Computed values

According to r2SCAN+rVV10, two-layer Mg₃Si₂O₅(OH)₄ has an interlayer gap d_gap (nucleus to nucleus) of 2.111 Å.
At the r2SCAN+rVV10 level, Fm-3m VN(100) on Pnma LaLuO3(100) shows a shortest interatomic distance across the interface of 2.01 Å and a dipole-induced potential shift at the interface of 0.70 eV.
At the r2SCAN+rVV10 level, a NiSi (111) [Pnma]/GeO₂ (100) [P4₂/mnm] junction (remark: this method failed a lab check: work of separation) shows a work of separation per unit area of 1.42 J/m².
According to r2SCAN meta-GGA, a film of Hf₃Mo on a-Al₂O₃ (remark: a learned potential made the glass; this method failed a lab check: effective work function on HfO₂) has a Φ_m,eff of 3.689 eV.
According to r2SCAN+rVV10 with HSE06 band edges, MgO (100) [Fm3̄m] on top of K₂HgO₂ (001) [I4/mmm] has a valence band offset of MgO with respect to K₂HgO₂ of -1.15 eV and a conduction band offset of MgO with respect to K₂HgO₂ of 2.26 eV.
According to r2SCAN+rVV10, a Hf₃Te₂ (001) [I4/mmm]/Ni₃B (011) [Pnma] junction has a work of separation per unit area of 1.44 J/m², a shortest interatomic distance across the interface of 2.42 Å and an interfacial contact potential of -0.74 eV.
According to r2SCAN+rVV10, Fe (110) in contact with rutile-structured SnO₂ (110) has an interfacial separation of 1.47 Å.
According to r2SCAN with HSE06 band edges, a film of Gd on ZnS (110) (remark: this method failed a lab check: a barrier's change between two contacts on one III–V crystal; this method failed a lab check: a barrier's change between two nitrides or other such compounds on Si or Ge; 4f levels left out) has an electron injection barrier of 0.65 eV and a hole injection barrier of 2.71 eV.